pristine W(110), one impact of a neutral 25 eV Cl atom, target at 0 K, bombarded at normal incidence, line of incidence 0.87 Å from W in the surface plane and 0.84 Å from W 2.1 Å beneath it, depth zero at the highest host atom, negative on the vacuum side by r2SCAN molecular dynamics (remark: one trajectory, not a mean) => depth of the projectile (at 0.7 fs) -3.46 Å, depth of the projectile (at 5.9 fs) -2.83 Å, depth of the projectile (at 11 fs) -2.20 Å, depth of the projectile (at 16.2 fs) -1.57 Å, depth of the projectile (at 20.7 fs) -1.15 Å, depth of the projectile (at 24.4 fs) -1.01 Å
m-HfO2(-111) fluorinated to 18.3 F atoms/nm², one impact of a neutral 25 eV Ar atom, incident along the normal, aimed at a point 0.1 Å from the middle of the widest gap between the top atoms, on a line that passes 1.73 Å from F 1.0 Å above the top and 1.85 Å from F 0.3 Å above the top, slab at 0 K, depths below the host's highest atom, negative above it by r2SCAN molecular dynamics (remark: one trajectory, not a mean) => depth of the projectile (at 39 fs) -1.18 Å, depth of the projectile (at 48.8 fs) -1.67 Å, depth of the projectile (at 59.2 fs) -2.26 Å, depth of the projectile (at 69.4 fs) -2.87 Å, depth of the projectile (at 79.7 fs) -3.49 Å, depth of the projectile (at 90 fs) -4.10 Å
Si(100)-(2×1), with one Br on each dimer atom, one impact of a neutral 25 eV Ar atom, incident along the normal, aimed at a point 0.1 Å from the highest atom, which is Br, on a line that passes 0.10 Å from Br 2.1 Å above the top and 0.70 Å from Si at the top, slab at 0 K, depths below the host's highest atom, negative above it by r2SCAN molecular dynamics (remark: one trajectory, not a mean) => depth of the projectile (at 1.2 fs) -5.97 Å, depth of the projectile (at 7.1 fs) -5.32 Å, depth of the projectile (at 13 fs) -4.67 Å, depth of the projectile (at 19.2 fs) -4.03 Å, depth of the projectile (at 26.8 fs) -3.50 Å, depth of the projectile (at 33.9 fs) -3.56 Å
pristine Pt(111), one impact of a neutral 6.8 eV Xe atom, polar angle of incidence 45°, impact parameters of 0.89 Å and 1.11 Å with respect to two first-layer Pt atoms, surface temperature 0 K, depth counted downward from the top host atom by r2SCAN molecular dynamics (remark: one trajectory, not a mean) => depth of the projectile (at 1.3 fs) -4.34 Å, depth of the projectile (at 24 fs) -3.83 Å, depth of the projectile (at 44.4 fs) -3.37 Å, depth of the projectile (at 64.8 fs) -2.91 Å, depth of the projectile (at 85.6 fs) -2.45 Å, depth of the projectile (at 107.9 fs) -2.04 Å